MgPbN2 (R-3m) was studied in r2SCAN (remark: doubtful: it includes the strain energy of another functional's geometry), where its formation energy equals 0.11 eV per atom.
Within r2SCAN, RuTiCN (P6_3mc) is found to have a formation energy of -0.41 eV per atom.
Within PBE, CuScW2O8 (C2/c) (remark: doubtful: it includes the strain energy of another functional's geometry) is found to have a formation energy of -2.19 eV per atom.
Within PBEsol, Mg5Zn3Se6Te2 (P1) (P1 order with 50% unlike pairs) (remark: doubtful: it includes the strain energy of another functional's geometry) is found to have a formation energy of -0.89 eV per atom.
YLuSc2O6 (I-42m) was studied in MACE-MPA-0+D3(BJ) (machine-learned potential), where its formation energy equals -3.56 eV per atom.
Within PBE+U, CaNi3Mn4O12 (Im-3) is found to have a formation energy of -1.77 eV per atom.
Within r²SCAN+rVV10, Zr2TiTaSi4 (Pmm2) (remark: doubtful: it includes the strain energy of another functional's geometry) is found to have a formation energy of -0.51 eV per atom.
Within PBEsol, CsTlBrF2 (Imm2) is found to have a formation energy of -2.10 eV per atom.
MgHgO2 (P3m1) was studied in PBEsol, where its formation energy equals -1.40 eV per atom.
SrPbTi2O6 (P4mm) was studied in PBE, where its formation energy equals -2.74 eV per atom.
Within PBE, Ni4GeSi3 (P2_1/m) is found to have a formation energy of -0.42 eV per atom.
WMoN2 (P3m1) was studied in PBE (remark: doubtful: it includes the strain energy of another functional's geometry), where its formation energy equals -0.10 eV per atom.